* pristine AlN(10-10), N atom (in C8H24N4Ta; bonded to 2 C and Ta; one of 2 alike) of reacted Ta(NMe2)5 (split into C8H24N4Ta (on Al and N) and C2H6N (on Al)), coverage 0.59 × 10¹⁴ cm⁻²: PBEsol ΔSCF on r2SCAN+rVV10 geometries (remark: not checked against measurements; other products may be lower) core-level N 1s binding-energy shift (relative to N bonded to 2 C and Ta in gaseous Ta(NMe2)5, a mean over 5 such atoms) 1.47 eV
* h-boron nitride in P6₃/mmc, no. 194, (O_N–Si_B) defect complex, at the measured lattice, charge -2, atom: N with 2 B at 1.42 to 1.43 Å and 1 Si at 1.79 Å, 1.6 Å from the defect: HSE06 ΔSCF on r2SCAN geometries (remark: such values missed their lab check) core-level N 1s binding-energy shift (relative to the perfect crystal) -2.08 eV
* fluorinated wurtzite ZnO(10-10) (F coverage 11.9 nm⁻²), N atom (bonded to 2 C and Si) of intact adsorbed SiMe2(NMe2)2, coverage 0.75 × 10¹⁴ cm⁻²: HSE06 ΔSCF on r2SCAN+rVV10 geometries (remark: not checked against measurements; the surface is metastable, as it has a lower form; a bond of the surface opens) core-level N 1s binding-energy shift (relative to N bonded to 2 C and Si in gaseous SiMe2(NMe2)2) 1.64 eV